{"compound": "added helium atom in amorphous TaN", "system": "in one cell, at the highest saddle of the easiest endless path, with nearby atoms Ta 1.91, N 2.08, Ta 2.27 Å away, without zero-point energy", "method": "RPBE on rescaled r2SCAN geometries", "remark": "not checked against measurements; one hop may have a higher saddle; an unconverged hop may be higher; for H in metallic glasses such barriers are mostly above the measured ones; a learned potential made the glass", "permeation activation energy E_perm per helium atom, from the gas phase [eV]": 3.60, "activation barrier for diffusion [eV]": 2.77}
{"compound": "hexagonal MoP", "space_group": "P-6m2, no. 187", "system": "Ge diffusion by exchange with a vacancy, P-substitutional, in a pair with V_P, rich limits at Δμi = 0 or zero vacancy formation energy, whichever is reached first, without other compounds", "method": "optB86b-vdW on r2SCAN geometries", "remark": "the same calculation in r2SCAN missed its lab check; diffusion in real samples may be far faster", "Ea for diffusion, equilibrium cv, Mo-rich [eV]": 3.64, "Ea for diffusion, equilibrium cv, P-rich [eV]": 5.01}
{"compound": "isolated Pd atom on 2×1-reconstructed Si(100) with each dimer atom capped by one H", "method": "PBEsol", "remark": "the same calculation in r2SCAN+rVV10 missed its lab check on barriers; the adatom is metastable, as it's lower once it enters or rearranges the surface", "hopping barrier along the easiest diffusion direction [eV]": 0.540, "hopping diffusion barrier E_hop along the next-easiest direction after the easiest [eV]": 0.616}
{"compound": "bond scission in SiHCl3* yielding SiHCl2* + Cl* on TiSi2(111) (Strukturbericht C54, Si-terminated, 8.8 preadsorbed Si* per nm²)", "system": "supercell area of 1.36 nm²", "method": "harmonic transition-state theory on RPBE//rev-vdW-DF2", "base-10 logarithm of the per-site reverse rate constant in s⁻¹ at 300 °C and unit coverages": -0.9, "log10 of the reactive sticking probability at 300 °C": -16.1}
{"compound": "free-standing TiO2(001) thin film (rutile, P42/mnm, 10 cation layers)", "system": "2×2 cell with per-face substitution 2 × (3 O ⟶ 2 N), 84 Å² cell area", "method": "r2SCAN+rVV10", "remark": "not checked against measurements", "mean cation–N bond length for 3-coordinate N on the higher-vacuum-level side [Å]": 1.97, "avg. N Bader charge (bound to 3 cations, higher-E_vac face) [e]": -1.41, "mean cation–O bond length for 2-coordinate O on the higher-vacuum-level side [Å]": 1.94, "avg. O Bader charge (bound to 2 cations, higher-E_vac face) [e]": -1.24}
{"compound": "RuCl(CO)2 on the mixed aluminum/ruthenium-terminated RuAl (110) surface", "method": "rev-vdW-DF2", "remark": "this method missed its lab check", "formation energy relative to Ru(s), CH4(g), H2O(g), HCl(g) and H2(g) [eV]": 1.23}
{"compound": "wurtzite ZnO", "system": "P_O, charge 0, Cs symmetry, atom: the defect's P, with 4 Zn as neighbours", "method": "r²SCAN", "remark": "may depend on the cell's size and k-points", "on-site IFC along the stiffest principal axis (rest of the lattice fixed) [eV/Å²]": 12.5, "on-site IFC (intermediate axis, other atoms fixed) [eV/Å²]": 12.1, "on-site force constant along the softest direction (all other atoms fixed) [eV/Å²]": 11.5}
{"compound": "hexagonal Os", "space_group": "P63/mmc, no. 194", "system": "Au diffusion by exchange with a vacancy, on the Os sublattice, in a pair with one Os vacancy", "method": "r²SCAN", "remark": "this method missed its lab check on differences between solutes", "activation energy of diffusion with equilibrium vacancies [eV]": 5.84, "activation energy of diffusion at a fixed vacancy concentration [eV]": 2.56}
{"compound": "theta-Al2O3", "space_group": "C2/m", "system": "N on O's site next to a vacancy of Al, charge +1, spin 1/2, on the Al site with 4 O at a mean 1.77 Å and the O site with 3 Al at a mean 1.83 Å, about C1 symmetry, nucleus: O with 1 N at 1.20 Å and 2 Al at 2.00 to 2.07 Å, 1.2 Å from the atom with the most spin", "method": "HSE06", "¹⁷O A-tensor eigenvalue of smallest magnitude [MHz]": 20.2, "¹⁷O A-tensor eigenvalue of intermediate magnitude [MHz]": 29.0, "largest-magnitude principal value of the ¹⁷O hyperfine tensor [MHz]": -74.3, "core spin-polarisation contribution to A_iso(¹⁷O) [MHz]": 23.3}
{"compound": "SiC", "space_group": "P63mc", "system": "P on C's site at the Si core of the basal 90° Shockley partial, 4H polytype, Burgers vector 1/3⟨1-100⟩, line along ⟨11-20⟩, glide plane (0001), core structure: glide set, with the single-period reconstruction, one defect per 12.3 Å of line", "method": "r²SCAN", "d_min(P–X) in bulk, X = any neighboring atom, charge state +1 [Å]": 2.15, "q_Löwdin(P), bulk, defect charge +1 [e]": -0.11}
{"compound": "GB diffusion of Pt in the Σ5 (210)[001] symmetric tilt GB of fcc Ir", "method": "PBEsol", "remark": "the same calculation in r2SCAN missed its lab check", "Em of the Pt–vacancy complex on Ir sites, ∥ [001] [eV]": 1.65, "Em of the Pt–vacancy complex on Ir sites, ∥ [1-20] [eV]": 1.81, "Em(Pt_i) along [001], interstitial or interstitialcy [eV]": 1.56, "Em(Pt_i) along [1-20], interstitial or interstitialcy [eV]": 2.18}
{"compound": "hexagonal Pd2Si", "space_group": "P-62m, no. 189", "system": "Re hopping between interstitial positions", "method": "r²SCAN", "remark": "not checked against measurements; a lower path may be missing", "diffusion barrier along [001] [eV]": 2.76, "highest saddle-point energy along the Re diffusion path relative to bulk Re [eV]": 5.16, "Em for the direct interstitial mechanism, solute never residing on a host site [eV]": 2.65}